DFT results

We ran AMSET without the carriers' screening of phonons (r²SCAN's bands fitted to HSE06's, with spin-orbit coupling) on ZrIBr (Pnnm, No. 58) (temperature: 900, bands: hse06, carriers: holes, doping: 19) and found that its hole mobility at 900 K (AMSET) is 221 cm²/Vs, its AMSET hole mobility along the second-best axis at 900 K is 322 cm²/Vs, its relative contribution of polar optical phonons to hole scattering in the pure crystal at 900 K is 73 %, its polar optical phonon scattering rate of holes in the pure crystal at 900 K is 8.5 per ps, its hole mobility at p = 10¹⁹ cm⁻³ and 900 K (AMSET) is 80 cm²/Vs and its σ (p = 10¹⁹ cm⁻³, 900 K, AMSET) is 129 S/cm.
We ran r²SCAN+rVV10 on Hg2Zn5Se5 (Pm) and found that its magnetic moment per atom is 0.0 μB per atom.
We ran DFT (r2SCAN) on the calcium thorium germanide Ca3ThGe4 (Pmm2, No. 25) and found that its magnetic moment per atom is 0.1 μB per atom.
We ran Boltzmann equation in PET-MAD, on a structure that the potential relaxed and DFT didn't on the lanthanum molybdenum nitride LaMoN3 (C2/c, No. 15) (temperature: 300) and found that its fractional contribution of the wave-like channel to κph at T = 300 K from the BTE using a machine-learning potential (MLP) is 10.56 %, its four-phonon scattering rate normalized to the total rate for heat-carrying phonons at 300 K (BTE with MLP force constants) is 7.0 %, its κ-weighted median phonon MFP (MLIP, BTE, 300 K) is 9.4 nm, its phonon thermal conductivity along a at 300 K from the BTE with MLIP force constants is 2.26 W m-1 K-1, its lattice thermal conductivity κb at 300 K from BTE calculations with an ML potential is 2.49 W m-1 K-1 and its lattice thermal conductivity along the c axis at 300 K (BTE, MLIP) is 3.69 W m-1 K-1.